DFT results

formula, system, method, remark, result
"Si(100)-(2×1), with one H on each dimer atom", "etch step (*Si)2(*SiH)SiH + H2O(g) → (*Si)2(*SiH)Si(OH) + H2(g) (H2O replacing H), 1.18 nm² cell", transition-state theory on ωB97M-V//r²SCAN+rVV10 with a CCSD(T) cluster correction, r2SCAN+rVV10 missed its lab check on barriers, "log10 of the rate in s⁻¹ at which a free site reacts over the barrier with the gas at 1 Torr, 25 °C -24.2; log10 of the rate in s⁻¹ at which a free site reacts over the barrier with the gas at 1 Torr, 250 °C -12.6; log10 of the rate in s⁻¹ at which a free site reacts over the barrier with the gas at 1 Torr, 600 °C -6.3; log10 of the kinetic constant in s⁻¹ for the adsorbed molecule passing over the barrier at 25 °C -18.5; log10 of the kinetic constant in s⁻¹ for the adsorbed molecule passing over the barrier at 250 °C -5.6"
SiO2(101) surface (α-cristobalite) bearing 4.9 OH/nm² as single silanols, "reaction O-Mo(NtBu)2(NMe2)* + H2O → O-Mo(NtBu)(NHtBu)(NMe2)(OH)* (addition across a double bond; following O-H* + Mo(NtBu)2(NMe2)2 → O-Mo(NtBu)2(NMe2)* + HNMe2; the grafted Mo is bonded to one O of the surface), surface supercell of 1.63 nm²", transition-state theory on HSE06-D3(BJ)//r²SCAN+rVV10, not checked against measurements, "decadic logarithm of the rate per available site in 1/s, from the gas phase over the barrier, at 1 Torr and 100 °C -10.6; decadic logarithm of the rate per available site in 1/s, from the gas phase over the barrier, at 1 Torr and 200 °C -7.9; decadic logarithm of the rate per available site in 1/s, from the gas phase over the barrier, at 1 Torr and 300 °C -6.1; decadic logarithm of the rate per available site in 1/s, from the gas phase over the barrier, at 1 Torr and 400 °C -4.9; log10[k(100 °C)/s⁻¹], starting from the adsorbed state -3.0"